Formula & Space group & Case & Method & Total spin-up minus spin-down population of the Si atoms [electrons] & Total spin-up minus spin-down population of the Zn atoms [electrons] \\
\hline
diamond cubic Si & Fd-3m & Zn on Si's site next to a vacancy of Si, charge -2, spin 1, about C3v symmetry & hybrid DFT (HSE06) & 1.99 & 0.01 \\